compound; space group; case; method; remark; result
sellaite (magnesium fluoride); -; selenium-on-fluorine substitution; HSE06 hybrid DFT; "the host's gap may be too narrow; not checked against measurements"; "(1-/0) CTL above the VBM 5.84 eV; (1-/0) CTL below the CBM 3.63 eV"
InAl3P4; P-43m; W on In's site, an ordered alloy; DD-RSH-CAM; "spin-orbit coupling matters here, and is left out; less sure for a partly filled d or f shell"; "(0/1+) CTL above the VBM 1.60 eV; (0/1+) CTL below the CBM 0.95 eV; (1-/0) CTL above the VBM 2.13 eV; (1-/0) CTL below the CBM 0.41 eV"
germanium-I; -; substitutional tantalum atom; DD-RSH-CAM; "an unsure finite-size correction; spin-orbit coupling matters here, and is left out; less sure for a partly filled d or f shell; this method missed its lab check"; "(1-/0) CTL above the VBM 0.28 eV; (1-/0) CTL below the CBM 0.44 eV"
ordered Hf0.5Zr0.5O2; Pc, monoclinic; scandium–fluorine complex (Sc_Hf–F_O), ordered phase of the alloy, minimum-energy defect configuration at each q; HSE06 hybrid DFT; not checked against measurements; "(1-/0) CTL above the VBM 5.48 eV; pressure coefficient of the energy separation from the VBM up to the (0/-1) level 16 meV/GPa; pressure coefficient of the (0/-1) transition level relative to the conduction band, as depth below the CBM -5 meV/GPa"